{"compound": "amorphous multicomponent oxide with In, Ga and Zn cations in a mole ratio of 2:1:3", "system": "In atom (bonded to 6 O at 2.05 to 2.38 Å), defect-free, quenched sample 7", "method": "DFT (r2SCAN)", "remark": "such values missed their lab check, which had only other elements; a learned potential made the glass; the sign means little, as η is near 1", "quadrupole coupling constant C_Q of ¹¹⁵In [MHz]": -133, "asymmetry parameter of the nuclear quadrupole interaction": 0.99}
{"compound": "OsAl", "space_group": "Pm-3m", "system": "I diffusing interstitially, at rest I takes a site of Al and pushes that atom out, under 1 bar of I2, as if the solution stayed dilute and no compound formed", "method": "r2SCAN + harmonic transition-state theory", "remark": "not checked against measurements; the lowest interstitial has a host atom off its site, which may take a high barrier to reach; the small cell strains the interstitial, raising its energy; the small cell strains the saddle, raising its energy; one saddle of the network is mostly a move of host atoms, with an assumed prefactor; reaching this path from the most stable site may cost more", "log₁₀[Φ/(atoms m⁻¹ s⁻¹)] at 100 °C": -140.2, "log₁₀[Φ/(atoms m⁻¹ s⁻¹)] at 400 °C": -70.2, "log₁₀[Φ/(atoms m⁻¹ s⁻¹)] at 800 °C": -37.7}
{"compound": "first TS of OH⁻ cleaving the Si–Ge bond of SiH3–GeH3, a SiGe cluster, with N(CH3)4⁺ present, in aqueous solution", "system": "3 further explicit waters, etchant at 1 mol/L, its parts already together, associative path; at this point: Si-O forms", "method": "ωB97M-V/SMD//B3LYP-D4", "Wiberg bond order between the central Si and the leaving Ge": 0.99, "IAO partial charge of the central Si [e]": 0.47, "charge of the departing Ge atom in the intrinsic atomic orbital basis [e]": 0.20, "WBI(Si–O, forming)": 0.15}
{"compound": "wurtzite AlN", "system": "complex formed by Be at the Al position and B at the Al position (Be_Al–B_Al), in its lowest form at each charge", "method": "DD-r2SCAN", "remark": "not checked against measurements", "Ω_rel for q = -1 with EF at the valence-band maximum [Å^3]": -13.5, "Ω_rel for q = -1 with EF at the conduction-band minimum [Å^3]": -20.5, "rate of change of the formation energy with equibiaxial tensile strain in (001), charge -1, Fermi level at the top of the valence band [meV/%]": 170, "minimum ∂E_form/∂ε over orientations, uniaxial tension along [100] with lateral relaxation, charge state -1, Fermi level at Ev [meV/%]": 52, "upper limit over orientations of the formation energy vs. tensile strain slope, uniaxial stress along [100], charge -1, Fermi energy at the valence band edge [meV/%]": 70}
{"compound": "4H-SiC (P63mc) with S on 2.78% of the C sites (1.3×10²¹ cm⁻³)", "system": "periodic array of neutral dopants, site beside 4 Si (hexagonal), at the undoped r2SCAN lattice, site symmetry m, no spin-orbit coupling", "method": "TASK on r2SCAN geometries", "remark": "not checked against measurements; another form is close in energy, and other methods may prefer it; one dopant per cell can't show mixed charge states", "number of free carriers per dopant atom in the host bands": 0.00}
{"compound": "antipolar orthorhombic Pbca ZrO2 with a cerium cation fraction of 12.5%", "system": "clamped to the polar phase's (001) plane at 0% biaxial strain, in its own lowest orientation, one quasi-random Zr28Ce4O64 cell", "method": "r2SCAN+rVV10", "effective coordination number of Ce": 6.8, "mean bond length of cerium atoms [angstrom]": 2.269, "effective coordination number of Zr": 6.8, "mean bond length of zirconium atoms [angstrom]": 2.154, "effective coordination number of O": 3.4, "mean bond length of oxygen atoms [angstrom]": 2.162}
{"compound": "N2H4* → NH2NH* + H*, Ru(10-15), 1.2 chd nm⁻² precoverage", "system": "1.69 nm² cell, chd: 1,3-cyclohexadiene", "method": "harmonic transition-state theory on rev-vdW-DF2", "remark": "this method missed its lab check on clean surfaces' barriers", "log10(k1/s⁻¹), forward step, T = 200 °C": 8.2, "log10(k1/s⁻¹), forward step, T = 300 °C": 9.1, "log10(k1/s⁻¹), forward step, T = 400 °C": 9.7, "log₁₀(k_−1/s⁻¹), reverse step, per site with θ = 1 for each reacting adsorbate, T = 300 °C": 1.5}
{"compound": "Cu(111)-mediated cleavage of adsorbed cyclo[CH(O)CHCHCHCH] into surface-bound C5H5 and O fragments", "method": "optB88-vdW//rev-vdW-DF2", "remark": "not checked against measurements", "reaction energy with each species adsorbed separately [eV]": -0.63}
{"compound": "β-Si3N4(10-10) with 4.5 NH2 and 4.5 NH per nm²", "system": "band of the Si-N stretch of NH bonded to Hf and Si (one mode per cell) at the reacting site after the step N-H* + Hf(NMe2)4 → N-Hf(NMe2)3* + HNMe2, 1.3 nm² cell", "method": "rev-vdW-DF2", "remark": "the product may have lower forms", "avg. bond length (stretching bonds) [angstrom]": 1.707}
{"compound": "Ca-Ge co-doped wurtzite GaN with 12.5% Ca and 12.5% Ge on the cation sites", "system": "stress-free, one quasi-random Ga36Ca6Ge6N48 cell", "method": "r2SCAN+rVV10", "remark": "not checked against measurements", "static k value perpendicular to the c-axis at fixed strain": 10.43, "low-frequency dielectric constant for E ∥ c, clamped cell": 11.17}
{"compound": "beta-Ga2O3", "space_group": "C2/m", "system": "complex formed by the O vacancy and Zr at the Ga position (V_O–Zr_Ga), on the Ga site with 6 O neighbours at a mean 2.00 Å and the O site with 3 Ga neighbours at a mean 1.87 Å, net spin 1 μB at charge +2 and 0 μB at charge +1, in a metastable form at charge +2", "method": "DFT (r2SCAN)", "remark": "one charge is never the lowest (negative U); the pair isn't bound at some charges; the host also self-traps holes; such energies were too low in their lab check", "vertical absorption energy for exciting a valence band electron to the defect at charge +2 [eV]": 2.03}
{"compound": "Si-I", "system": "complex formed by the N interstitial and a substitutional S atom (N_i–S_Si), charge 0, spin 1/2, about Cs symmetry, nucleus: N with 3 Si at 1.71 to 1.77 Å, part of the defect, 5.34 Å from the atom with the most spin", "method": "hybrid DFT (HSE06)", "remark": "the cell is far too small for this state", "isotropic hyperfine parameter A_iso of ¹⁴N [MHz]": 0.98, "¹⁴N dipolar HFCC A_dip (A∥ = A_iso + 2A_dip) [MHz]": 0.18, "quadrupolar coupling constant CQ for nitrogen-14 [MHz]": -1.75, "nuclear quadrupole coupling asymmetry η": 0.47, "integrated spin magnetization in the atom's Voronoi volume [electrons]": 0.003, "p-orbital spin population in the atom's PAW sphere [electrons]": 0.002}
{"compound": "Si•(O₂Si) dangling bond near the Si(110)/SiO2 boundary", "system": "1.4 Å into the amorphous SiO2 from interface 1, total charge 0, reaction: Si-H + HCl → Si-Cl + H2", "method": "r2SCAN+rVV10", "remark": "one path at one site in one model; not checked against measurements", "initial-state energy EIS referenced to the isolated neutral passivated dangling bond and HCl(g) [eV]": 0.03, "transition-state energy relative to the isolated neutral passivated site and gas-phase HCl [eV]": 1.30, "asymptotic reaction energy (separated reactants to separated products) [eV]": -0.64}
{"compound": "TaN", "space_group": "P-6m2", "system": "vacancy-mediated K diffusion, on Ta's site, paired with a vacancy of Ta", "method": "optB86b-vdW on r2SCAN geometries", "remark": "not checked against measurements; a structure wasn't relaxed in its final electronic state", "binding energy of the solute–vacancy pair (positive values mean binding) [eV]": 1.02}
{"compound": "Ga2Se3 monolayer (α-In2Se3 prototype)", "system": "at +1% biaxial strain, in a form with both metals fourfold, on the polar form's lattice", "method": "DFT (r2SCAN)", "remark": "not checked against measurements", "total-energy difference E − E(polar) [meV per 5-atom cell]": -4.32}
{"compound": "amorphous In-Ga oxide (In:Ga = 1:5)", "system": "Ga atom (bonded to 4 O; 2.66 Å from the defect) at an O vacancy holding one H (charge +1; as H on metal; the missing O was bonded to 4 Ga; nearest metals Ga at 1.9 Å, Ga at 2.1 Å, Ga at 2.5 Å, Ga at 2.7 Å and Ga at 3.0 Å)", "method": "DFT (r2SCAN)", "remark": "such values missed their lab check; a learned potential made the glass; the structure isn't a minimum in HSE06; includes a lasting rearrangement of the glass", "nuclear quadrupole coupling constant C_Q of ⁷¹Ga [MHz]": -12.9, "asymmetry parameter of the nuclear quadrupole interaction": 0.73}
{"compound": "clean Cu2O(111) slab", "system": "C atom (in C4H10AlO; bonded to H, O and 2 C) of reacted AlMe2(OiPr) (split into C4H10AlO (on Cu and O) and CH3 (on O)), coverage 0.81 per nm²", "method": "HSE06 ΔSCF on r2SCAN+rVV10 geometries", "remark": "not checked against measurements; another termination may be more stable; the surface is metastable, as it has a lower form; includes a rearrangement of the slab; other products may be lower", "C 1s XPS chemical shift vs. C bonded to H, O and 2 C in gaseous dimethylaluminium isopropoxide [eV]": -0.02}
{"compound": "Al", "space_group": "Fm-3m", "system": "Pd on Al's site at the 1/2⟨110⟩ 60° dislocation, Burgers vector 1/2⟨110⟩, line along ⟨110⟩, glide plane (111), one defect per 8.5 Å of line", "method": "r2SCAN on PBEsol geometries", "remark": "this method missed its lab check", "binding energy to the dislocation (positive = attractive) [eV]": 0.16}
{"compound": "unmodified NiAl (110) surface", "system": "ordered monolayer of the carboxylic acid C19H38O2 (R-COOH → RCOO* + ½ H2, R = octadecyl), 3.46 molecules per nm², 2 per cell", "method": "r2SCAN+rVV10 on rev-vdW-DF2 geometries", "remark": "this kind of calculation missed its lab check; such changes were mostly too negative", "change in work function after coating (Δφ) [eV]": -1.71}
{"compound": "gas-phase protolysis Rh(hfac)(CO)2 + HN(CH3)2 → Rh(N(CH3)2)(CO)2 + Hhfac", "system": "Hhfac: hexafluoroacetylacetone (enol), hfac: hexafluoroacetylacetonate", "method": "collision-limit rate theory on PBE0-D3(BJ)//ωB97X-D3(BJ)", "remark": "the same calculation in ωB97M-V missed its lab check on rates; no saddle was found, and the real rate may be far lower", "log10 rate constant (upper bound, cm3 molecule-1 s-1, 100 °C, high-P limit)": -27.6, "log10 rate constant (upper bound, cm3 molecule-1 s-1, 200 °C, high-P limit)": -23.4, "log10 rate constant (upper bound, cm3 molecule-1 s-1, 300 °C, high-P limit)": -20.7, "log10 rate constant (upper bound, cm3 molecule-1 s-1, 400 °C, high-P limit)": -18.8}
{"compound": "Si2CN4", "space_group": "Aea2", "system": "Ni at the Si position (Ni_Si), with chemical potentials relative to the elements of 0 eV for Ni and -2.98 eV for Si", "method": "r2SCAN with HSE06 band edges", "remark": "the host itself is unstable; the chemical potentials are unsure; an unsure finite-size correction; not checked against measurements", "defect formation energy at the valence band maximum (q = -3) [eV]": 13.63, "defect formation energy at the valence band maximum (q = -4) [eV]": 19.56}
{"compound": "amorphous In-Ga-O with In:Ga = 1:1", "system": "O atom (neighbours In at 2.13 Å (which has 6 O), In at 2.14 Å (5 O), In at 2.16 Å (6 O)), defect-free, quenched sample 5, 1 eV broadening, energy scale calibrated to ZnO's measured peak", "method": "r2SCAN with a full core hole", "remark": "not checked against measurements; a learned potential made the glass", "O K-edge absorption cross section at the 1st of 3 peaks [Mb]": 1.22, "absolute height of the 2nd of 3 peaks in the oxygen K-edge absorption spectrum [Mb]": 0.88, "absolute height of the 3rd of 3 oxygen K-edge absorption peaks [Mb]": 0.69}
{"compound": "amorphous In-Ga oxide (In:Ga = 1:2)", "system": "O atom (bonded to 1 In and 2 Ga; 2.83 Å from the defect) at an O vacancy holding two H (charge 0; as two H on metals; the missing O was bonded to 2 Ga; nearest metals Ga at 1.7 Å, Ga at 1.9 Å, Ga at 2.6 Å, In at 3.4 Å and In at 3.5 Å)", "method": "HSE06 on r2SCAN geometries", "remark": "such values missed their lab check; a learned potential made the glass; includes a lasting rearrangement of the glass", "nuclear quadrupole coupling constant C_Q of ¹⁷O [MHz]": 5.23}
{"compound": "Al(N(CH3)2)2I adsorbed on Al/Cu-terminated η2-CuAl(001) (axes b < c < a)", "method": "detailed balance with unit sticking on optB88-vdW//rev-vdW-DF2", "remark": "the same calculation in rev-vdW-DF2 missed its lab check on binding energies", "log10(k_des/s⁻¹) at 200 °C": -15.3, "log10(k_des/s⁻¹) at 300 °C": -9.1, "log10(k_des/s⁻¹) at 400 °C": -4.8}